* Ru7V in P-6m2: optB86b-vdW DOS within ~0.2 eV of EF 1.018 states/eV per atom
* CdNb2Ti in P4_2/mmc: DFT (LDA) DOS within ~0.2 eV of EF 1.398 states/eV per atom
* Cu3MoTi4 in P4/mmm, uniaxially strained by -2.4% along [100], zero transverse strain: DFT-r2SCAN DOS within ~0.2 eV of EF 0.779 states/eV per atom, DOS spin polarization near EF 1.36 %, largest local magnetic moment (spin contribution) 0.746 μB, energy relative to the unstrained structure 6.317 meV per atom, uniaxial stress σ (positive in tension) -5.218 GPa
* In4AuAgZr2 in Amm2: DFT-r2SCAN theoretical density 9.424 g/cm^3, mean nearest-neighbor separation 2.950 Å, cell parameter a 4.689 Å, b 6.748 Å, lattice parameter c 10.54 Å, ⟨d⟩ from the In site to its 11 NNs 3.067 Å